BaSrMnSe3 [Pnma], at 600 K by r2SCAN+rVV10 → 50% thermal conductivity accumulation frequency 40 cm-1, 90% thermal conductivity accumulation frequency 101 cm-1
lead(II,IV) oxide [Pbam, No. 55], T = 300 K by r2SCAN meta-GGA → 50% thermal conductivity accumulation frequency 46 cm-1, 90% thermal conductivity accumulation frequency 224 cm-1
strontium copper oxychloride [I4/mmm, No. 139], T = 300 K by r2SCAN meta-GGA → 50% thermal conductivity accumulation frequency 81 cm-1, 90% thermal conductivity accumulation frequency 237 cm-1
Li8CeO6 [R-3], at 300 K by r2SCAN meta-GGA → 50% thermal conductivity accumulation frequency 65 cm-1, 90% thermal conductivity accumulation frequency 169 cm-1
GdTa3O9 [C2/m], at 600 K by r2SCAN meta-GGA → 50% thermal conductivity accumulation frequency 65 cm-1, 90% thermal conductivity accumulation frequency 392 cm-1
Cu<sub>3</sub>Nb<sub>2</sub>O<sub>8</sub> [P-1, No. 2], T = 600 K by r2SCAN meta-GGA → 50% thermal conductivity accumulation frequency 64 cm-1, 90% thermal conductivity accumulation frequency 221 cm-1
Ba3ZrSn2O9 [P-3m1], at 300 K by r2SCAN meta-GGA → 50% thermal conductivity accumulation frequency 77 cm-1, 90% thermal conductivity accumulation frequency 255 cm-1
As<sub>2</sub>CaMgSr [Cmc2<sub>1</sub>, No. 36], T = 300 K by r2SCAN+rVV10 → 50% thermal conductivity accumulation frequency 49 cm-1, 90% thermal conductivity accumulation frequency 124 cm-1
InSbSe [Cm, No. 8], T = 600 K by r2SCAN+rVV10 → 50% thermal conductivity accumulation frequency 31 cm-1, 90% thermal conductivity accumulation frequency 68 cm-1
Ca<sub>2</sub>Se<sub>3</sub>Sr [P-3m1, No. 164], T = 600 K by r2SCAN+rVV10 → 50% thermal conductivity accumulation frequency 76 cm-1, 90% thermal conductivity accumulation frequency 128 cm-1
M′-samarium tantalate, T = 300 K by r2SCAN meta-GGA → 50% thermal conductivity accumulation frequency 63 cm-1, 90% thermal conductivity accumulation frequency 245 cm-1
fingerite (Cu<sub>11</sub>O<sub>26</sub>V<sub>6</sub>), T = 600 K by r2SCAN meta-GGA → 50% thermal conductivity accumulation frequency 44 cm-1, 90% thermal conductivity accumulation frequency 227 cm-1